DFT results

When P on Si's site next to Si on Hf's site in HfSiO4 (I41/amd) (charge 0, spin 1/2, about C1 symmetry) is calculated with DD-PBE0 on HSE06 geometries, the total net spin on hafnium atoms is 0.01 electrons, the total net spin on oxygen atoms is 0.36 electrons, the total net spin on phosphorus atoms is 0.00 electrons and the total net spin on silicon atoms is 0.63 electrons. We ran r2SCAN on HSE06 geometries on Hf on Si's site next to P on Si's site in α-quartz SiO2 (P3221) (charge 0, spin 1/2, about C1 symmetry) (remark: this charge is never the stable one) and found that its total net spin on hafnium atoms is 0.00 electrons, its total net spin on oxygen atoms is 0.42 electrons, its total net spin on phosphorus atoms is 0.55 electrons and its total net spin on silicon atoms is 0.03 electrons.